clean Si(111)-2×2 with adatoms, reaction GeH3SiH3(g) → GeH3* + SiH3* (dissociative adsorption; GeH3 goes to the Si adatom and SiH3 to the Si rest atom) at an adatom and the nearest rest atom (bare Si and bare Si), 1.54 nm² cell
functional: r2SCAN+rVV10
remark: this method missed its lab check on barriers
activation barrier (from the adsorbed state): 0.44 eV
transition-state energy (relative to the separated reactants): 0.07 eV
reverse barrier: 2.23 eV
overall barrier (largest rise from any state to a later one): 0.44 eV

antipolar orthorhombic (Pbca) HfO2 with La on 12.5% of the cation sites and compensating vacancies on 3.12% of the O sites, clamped to the polar phase's (001) plane at +2% biaxial strain, in its own lowest orientation, one quasi-random Hf28La4O62 cell
functional: HSE06 on r2SCAN+rVV10 geometries
remark: not checked against measurements
computed band gap (counting any defect levels): 5.40 eV

α-cristobalite SiO2(101) with 4.9 single silanols per nm², band of the O-H stretch of hydrogen-bonded OH bonded to Si (the higher in wavenumber of 2 such; one mode per cell) at the reacting site after the step O-H* + SiMe3(NEt2) → O-SiMe2(NEt2)* + CH4, 1.6 nm² cell
functional: rev-vdW-DF2
remark: the product may have lower forms
mean length of the stretching bonds: 0.989 Å

H/Ge(111), reaction GeH4(g) + H* → GeH3* + H2(g) (exchange with a surface group; the molecule's Ge atom gives one of its own H atoms to the leaving group, and takes the surface's) at a surface Ge atom, 1.25 nm² surface cell
functional: ωB97M-V//r2SCAN+rVV10
remark: not checked against measurements
activation barrier (from the adsorbed state): 2.25 eV
transition-state energy (relative to the separated reactants): 2.08 eV
reverse barrier (from the adsorbed products): 2.52 eV
overall barrier (largest rise from any state to a later one, desorption included): 2.25 eV

amorphous Ga2O3, O atom (bonded to 3 Ga; 3.34 Å from the defect) at interstitial H (charge +1; as a hydroxyl; nearest metals Ga at 2.3 Å, Ga at 2.4 Å, Ga at 2.7 Å, Ga at 2.7 Å and Ga at 3.0 Å)
functional: r²SCAN
remark: such values missed their lab check; a learned potential made the glass
quadrupole coupling C_Q of ¹⁷O: 5.63 MHz
field-gradient asymmetry η: 0.52

MgO (magnesium monoxide), Ga–B complex (Ga$_\text{Mg}$–B$_\text{Mg}$), +1 charge state, S = 1/2, symmetry close to Cs
functional: HSE
remark: this charge is never the stable one
net spin on all the B atoms: 0.66 electrons
net spin on all the Ga atoms: 0.00 electrons
net spin on all the Mg atoms: 0.05 electrons
net spin on all the O atoms: 0.29 electrons

adsorbate-free Ag(111) surface, ordered monolayer of the sulfonic acid C10H5F17O3S (R-SO3H → RSO3* + ½ H2, R = 1H,1H,2H,2H-perfluorodecyl), surface density 2.78 molecules per nm², 1 in each cell
functional: rev-vdW-DF2
remark: this kind of calculation missed its lab check; such changes were mostly too negative
change in work function on coating: 0.92 eV

amorphous Ga-Zn oxide (Ga:Zn = 1:1), O atom (bonded to 1 Ga and 2 Zn at 1.79 to 1.92 Å), defect-free, quenched sample 6
functional: r2SCAN with semicore states
remark: such values missed their lab check; a learned potential made the glass
quadrupole coupling C_Q of ¹⁷O: 5.25 MHz

InP (indium monophosphide) (F$\bar{4}$3m, No. 216), Ge_P substitutional defect at a 90° Shockley partial with P core, Burgers vector 1/6⟨112⟩, line along ⟨110⟩, glide plane (111), core structure: glide set, with the double-period reconstruction, one defect per 16.7 Å of line
functional: HSE06 on r2SCAN geometries
remark: the same calculation in r2SCAN missed its lab check in Si; includes the potential of a charged line, which depends on the cell
binding energy to the dislocation (positive if they attract, charge -1): 1.05 eV

surface reaction PCH$_3$* → CH$_3$* + P* over θ-CuAl$_2$(101) (Al/Cu termination)
functional: RPBE//rev-vdW-DF2
activation barrier from the adsorbed reactant: 1.26 eV

cassiterite (tin(IV) oxide), substitutional Mn impurity at the Sn site (Mn$_\text{Sn}$), charge +1, spin 2, about C2v symmetry, nucleus: O with 1 Mn at 1.92 Å and 2 Sn at 2.09 to 2.11 Å, 1.92 Å from the atom with the most spin, mean of 4 alike
functional: r2SCAN on HSE06 geometries
quadrupole coupling eQVzz/h of ¹⁷O: 5.49 MHz
net spin on the atom (in its Voronoi cell): 0.077 electrons

wurtzite AlN (P63mc), Sc on Al's site next to Zr on Al's site, charge -1, spin 1, about Cs symmetry, nucleus: N with 3 Al at 1.87 to 1.89 Å, 1 Sc at 2.13 Å and 1 Zr at 2.71 Å, 2.71 Å from the atom with the most spin
functional: PBEsol on HSE06 geometries
isotropic ¹⁴N hyperfine coupling a: -1.29 MHz
axial ¹⁴N hyperfine coupling b (A∥ = a + 2b): 0.57 MHz
quadrupole coupling eQVzz/h of ¹⁴N: -1.19 MHz
net spin on the atom (in its Voronoi cell): 0.064 electrons

Ta at the Σ9 (221)[1-10] symmetric tilt grain boundary in fcc Rh, substituting for Rh, 2.31 solute atoms per nm²
functional: r²SCAN
shortest Ta-Rh distance: 2.65 Å
Bader charge of the Ta solute: 1.64 e
expansion normal to the boundary, relative to the clean one: 0.04 Å

vapor-phase exchange reaction [Mo(N(CH$_3$)$_2$)4] + Al(CH$_3$)$_3$ → [Mo(N(CH$_3$)$_2$)3(CH$_3$)] + [Al(N(CH$_3$)$_2$)(CH$_3$)$_2$]
functional: ωB97X-D3(BJ)
Al-N distance (new bond in the second product): 1.78 Å
Al-N Mayer bond order (new bond in the second product): 1.14
Hirshfeld charge on the Al in the second product: 0.57 e

bare Ta(110), surface Ta atom (bonded to 10 Ta, and to As of the adsorbate; level with the adsorbate-free surface's top heavy atom) beside reacted AsH3 (split into As (on Ta) and 3 × H (on Ta)), coverage 0.81 per nm²
functional: r2SCAN on r2SCAN+rVV10 geometries
remark: other products may be lower
Bader charge of Ta (ground state): 0.14 e
Bader charge of Ta (with the core hole, counting its charge): -0.60 e

6-layer stack of BN in Ab Bc Ca Bc Ab Bc stacking, bottom-up stacking notation, uppercase anions
functional: r2SCAN+rVV10
remark: not checked against measurements
interlayer binding energy (per interface): 21.71 meV/Å²

Ti-substituted Pca2₁ HfO$_2$, 6.25% of cation sites, Hf$_{30}$Ti$_2$O$_{64}$ SQS (one configuration), (111) film strained biaxially by -2%, collective polarization reversal, o-t-o path
functional: r²SCAN
remark: not checked against measurements
energy of the reversed state relative to the start, with the dopants left in place: -2.0 meV per formula unit
spontaneous polarization (half the charge switched along c): 56.1 μC/cm²

Al$_2$O$_3$ (amorphous, 7.2 surface OH per nm²), C atom (in C12H31MoN4; bonded to 3 H and N; C-N 1.46 Å; one of 3 alike) of reacted Mo(NtBu)2(NMe2)2 (turned into C12H31MoN4 (with H from the slab, on O)), adsorbed at an areal density of 0.45/nm²
functional: PBEsol ΔSCF on r2SCAN+rVV10 geometries
remark: not checked against measurements; one small patch, and a learned potential made the glass; the surface is metastable, as it has a lower form; other products may be lower
core-level C 1s binding-energy shift (relative to C bonded to 3 H and N in gaseous Mo(NtBu)2(NMe2)2): -0.21 eV

Cl_O-doped TiO$_2$ anatase (I41/amd) at 1.56% O-site occupancy (9.1×10^20 cm^-3), periodic charge-neutral dopants, lattice of the undoped crystal from r2SCAN, site point group m, no spin-orbit coupling
functional: LAK on r2SCAN geometries
remark: the same calculation in HSE06 missed its lab check; another form is close in energy, and other methods may prefer it
computed change in the band gap (undoped host with as many electrons in jellium): 0.041 eV
optical effective mass (undoped host with as many electrons in jellium): 0.906 m_e
unscreened plasma energy (undoped host with as many electrons in jellium): 1.18 eV

bare Ir(111), band of the bend of IrH bonded to 9 Ir and Si (mixed with the rock of SiH2 bonded to three Ir; symmetric Ir-Si stretch of SiH2 bonded to three Ir; 2 modes per cell) at the reacting site before the step SiH3* → SiH2* + H* (earlier: SiH4 dissociates at its bond to H), 1.0 nm² cell
functional: r2SCAN+rVV10
remark: one H had left the Si atom beforehand, which the equation doesn't show
share of the named motion in the band: 47 %

hydroxylated monoclinic HfO2(-111), with 2.3 terminal OH and 2.3 bridging OH per nm², band of the O-H stretch of hydrogen-bonded OH bonded to two Hf (the 3rd highest in wavenumber of 3 such; one mode per cell) at the reacting site after the step O-H* + TiCl4 → O-TiCl3* + HCl, 1.3 nm² cell
functional: r2SCAN+rVV10
remark: not checked against measurements; the product may have lower forms
infrared intensity (per cell, field normal to the surface): 26 km/mol

bare Cu(111) slab, C atom (bonded to 3 H and O; one of 4 alike) of intact adsorbed Ge(OMe)4, adsorbed at an areal density of 1.14/nm²
functional: r2SCAN ΔSCF on r2SCAN+rVV10 geometries
remark: its lab check passed, but had no case like this; at best metastable, as a reacted form is lower; the hole is probably overscreened in this small cell; a charge-transfer final state, so the main line may lie higher
core-level C 1s binding energy (from the Fermi level, calibrated to one measured line): 286.11 eV

single Br atom on free-standing 1H-MoS$_2$ (monolayer), O_S substitutional defect on the upper face
functional: HSE06-D3(BJ) on r2SCAN+rVV10 geometries
remark: r2SCAN+rVV10 missed the one such barrier measured; bonds of the sheet break open; new bonds form within the sheet; the atom probably desorbs more easily than it passes; partly strain, at r2SCAN+rVV10's lattice constant
barrier to pass through the sheet from where it lands (from above): 7.80 eV
barrier to pass through the sheet from where it lands (from below): 7.95 eV

the reaction SiN(CH3)2* + H* → HN(CH3)2* + Si* on Si-terminated ZrSi2(021) (axes c < a < b)
functional: r2SCAN+rVV10//rev-vdW-DF2
remark: not checked against measurements
reaction energy (each species adsorbed separately): 0.56 eV

clean (110) surface of W, reaction Cu(acac)2 → Cu(acac)* + acac* (dissociative adsorption), 1.13 nm² surface cell
functional: r2SCAN+rVV10
remark: crowded by its periodic images; the saddle covers only a later part of the step
Bader charge of the reacting W atom at the transition state: 0.29 e
Bader charge of the reacting Cu atom at the transition state: 0.18 e

short-circuited metal-insulator-metal stack (metal: Pt(111), insulator: wurtzite Al$_{0.67}$Sc$_{0.33}$N(0001)), 8 cation planes thick, ordered alloy with zigzag chains of the rarer cation, fcc Pt strained to fit the film, abrupt single-domain model, with 1 N removed and 1 O added for each outermost cation at its top interface, polarized away from the top interface, planes counted from the interface that the polarization points away from
functional: r2SCAN+rVV10
remark: not checked against measurements
mean cation Bader charge in cation plane 7: 2.23 e
mean cation Bader charge in cation plane 8: 2.18 e

GaN (gallium mononitride), N–N complex (N$_\text{i}$–N$_\text{i}$), q = 0, point group C1
functional: r²SCAN
bond length N-N (the shortest at the defect): 1.236 Å
net spin moment: 0 μB

antiparallel-stacked MgBr$_2$ bilayer (interlayer sliding, AbC AcB → AbC BaC), bottom-up stacking notation, uppercase anions
functional: r2SCAN+rVV10
remark: not checked against measurements
change in the electrostatic potential step (vacuum above minus below): 9.6 mV
switchable 2D polarization (half the magnitude of the change in the vertical dipole per area): 0.043 pC/m
interlayer binding energy: 11.00 meV/Å²
sliding barrier: 10.78 meV per unit cell
sliding barrier per area: 0.853 meV/Å²
peak interlayer shear stress: 197 MPa

CuI (110), reaction Cu(py)2* + I* → Cu vacancy + CuI(py)2(g) (py = pyridine) at a top Cu atom (originally bonded to 3 I), 1.52 nm² surface cell
functional: RPBE//r2SCAN+rVV10
remark: not checked against measurements; a state may be metastable; crowded by its periodic images; includes a rearrangement of the surface; the vacancy's form may be peculiar to r2SCAN+rVV10
desorption energy of the etch product: 0.15 eV

gallium at the coincidence-lattice interface between the (110) face of Mo and the (0001) face of Ru, 1.05 nm² of interface per solute atom, supercell with 15:16 surface cells, rotation angle 24.7°, in-plane strains in Ru of 3% and 0.9%
functional: RPBE
remark: the same calculation in r2SCAN missed its lab check; an idealized interface, with no sites tried inside the Ru
Rice-Wang change in the work of separation per solute atom (negative if embrittling) (solute on the Mo fracture surface): -0.78 eV

Mg3CdTe4 (P-43m), As on Cd's site, an ordered alloy
functional: HSE
remark: this charge state isn't settled
distance from the As atom to its nearest neighbour, Te (charge +2): 2.71 Å
displacement of the As atom from the lattice site (charge +2): 0.01 Å

gas-phase dissociation BCl2(iPr-amd)⁻ → BCl2⁻ + iPr-amd, iPr-amd: N,N'-diisopropylacetamidinato
functional: ωB97M-V//ωB97X-D3(BJ)
remark: not checked against measurements
dissociation energy at 0 K: 4.18 eV